DFT results

[LAK on r2SCAN geometries] low-density non-crystalline InGaZnO₄ (mass density 5.53 g/cm³), O atom (bonded to 2 In, 1 Ga and 1 Zn at 1.86 to 2.30 Å), quenched, defect-free, sample ID 2 (remark: such values missed their lab check; a learned potential made the glass): ¹⁷O QCC (C_Q) = -0.85 MHz
[r2SCAN with semicore states] a-InGaZnO (In:Ga:Zn = 2:2:1), O atom (bonded to 3 Ga at 1.84 to 2.07 Å), quenched, defect-free, sample ID 7 (remark: such values missed their lab check; a learned potential made the glass): ¹⁷O QCC (C_Q) = 3.25 MHz